Calculated properties

CoZrH3 (Cmcm), spin-unpolarized by LDA (VWN) (remark: doubtful: it includes the strain energy of another functional's geometry) -> energy relative to the ferromagnetic start -1.03 meV per Co atom
GaAlP2 (P3m1), uniaxial strain ε = -2% along [11-20] by r2SCAN meta-GGA -> lowest optical phonon at the zone centre (negative if imaginary) 95.51 cm⁻¹, mean electronic relative permittivity 8.305, long-wavelength refractive index (mean over directions) 2.882